Task: estimate the DFT (r2SCAN) result for rhombohedral CaPd2Sn in R-3m, #166 ([1-100] axis strained uniaxially by +3%).
Answer: near-Fermi-level density of states (DOS, window half-width ≈ 0.2 eV) 0.475 states/eV per atom, average electron speed at the Fermi level 7.400 10⁵ m/s, strain energy 5.987 meV/atom and axial stress under uniaxial loading (tensile positive) 2.960 GPa

Q: What does DFT (PBEsol) give for HfZrCu in P4/mmm (on the lattice of HfTiCu)?
A: The near-Fermi-level density of states (DOS, window half-width ≈ 0.2 eV) is 0.512 states/eV per atom, the ħω_p (directional average) is 4.184 eV, the ab-plane unscreened plasma frequency is 4.348 eV, the ħω_p,c is 3.836 eV, the mean ρ_0 × λ over crystal directions is 14.41 10⁻¹⁶ Ω m² and the resistivity–mean free path product in the basal plane is 12.81 10⁻¹⁶ Ω m².

Task: estimate the DFT (PBEsol) result for hexagonal ScRuGa in P-62m, #189.
Answer: near-Fermi-level density of states (DOS, window half-width ≈ 0.2 eV) 0.561 states/eV per atom, G_H 60.24 GPa, Young's modulus E in the Hill approximation 159.5 GPa, elastic stiffness c11 239.6 GPa, elastic stiffness c12 130.3 GPa and elastic stiffness c13 104.5 GPa

Q: What does DFT (r2SCAN) give for orthorhombic TaWAl in Fmm2, #42?
A: The near-Fermi-level density of states (DOS, window half-width ≈ 0.2 eV) is 0.390 states/eV per atom.

Q: What does SG4 give for cubic AuCu in P213, #198?
A: The near-Fermi-level density of states (DOS, window half-width ≈ 0.2 eV) is 0.360 states/eV per atom.

Task: estimate the DFT (PBEsol) result for orthorhombic MoCuAl in Fmmm, #69.
Answer: near-Fermi-level density of states (DOS, window half-width ≈ 0.2 eV) 0.509 states/eV per atom, ħω_p (directional average) 3.760 eV and mean ρ_0 × λ over crystal directions 15.38 10⁻¹⁶ Ω m²

Q: What does TASK give for rhombohedral BaMoF6 in R-3, #148?
A: The near-Fermi-level density of states (DOS, window half-width ≈ 0.2 eV) is 1.018 states/eV per atom, the spin polarization near the Fermi level is 100 % and the largest local spin magnetic moment μ_spin is 1.859 Bohr magnetons.

Q: What does optB86b-vdW give for tetragonal Hf2PdNi3Al2 in P-4m2, #115?
A: The near-Fermi-level density of states (DOS, window half-width ≈ 0.2 eV) is 0.678 states/eV per atom.

Q: What does DFT (PBEsol) give for SrCu3Ga in I4mm?
A: The near-Fermi-level density of states (DOS, window half-width ≈ 0.2 eV) is 0.447 states/eV per atom.

Q: What does DFT (r2SCAN) give for LaCaSi4 in I-4m2?
A: The near-Fermi-level density of states (DOS, window half-width ≈ 0.2 eV) is 0.298 states/eV per atom, the ħω_p (directional average) is 4.187 eV, the ab-plane unscreened plasma frequency is 4.801 eV, the ħω_p,c is 2.545 eV, the mean ρ_0 × λ over crystal directions is 21.08 10⁻¹⁶ Ω m² and the resistivity–mean free path product in the basal plane is 17.37 10⁻¹⁶ Ω m².

Q: What does BEEF-vdW give for tetragonal TaPd6Sn in P4/mmm, #123?
A: The near-Fermi-level density of states (DOS, window half-width ≈ 0.2 eV) is 0.525 states/eV per atom.

Q: What does TM give for tetragonal Nb2WMo in P4mm, #99?
A: The near-Fermi-level density of states (DOS, window half-width ≈ 0.2 eV) is 0.599 states/eV per atom and the average electron speed at the Fermi level is 7.211 10⁵ m/s.